Nb2GaC (R3m) by r2SCAN -> resistivity ρ at 300 K 20.0 μΩ-cm
Ir2La3B2N3 (I4/mmm) by r2SCAN -> resistivity ρ at 300 K 39.0 μΩ-cm
Cu2MgY2 (P4/mbm) by r2SCAN -> resistivity ρ at 300 K 46.0 μΩ-cm
SnP3 (R-3m) by r2SCAN -> resistivity ρ at 300 K 27.0 μΩ-cm
Sn4Fe3 (C2/m) by PBEsol -> resistivity ρ at 300 K 69.0 μΩ-cm
AlB2-type ZrB2 by r2SCAN -> resistivity ρ at 300 K 5.2 μΩ-cm; vs measured: resistivity 9.2 μΩ cm (hexagonal)
Sn2ZnY (P4/nmm) by PBEsol + spin-orbit coupling -> resistivity ρ at 300 K 32.0 μΩ-cm
Ga2Rh3Ba (P6/mmm) by r2SCAN -> resistivity ρ at 300 K 13.0 μΩ-cm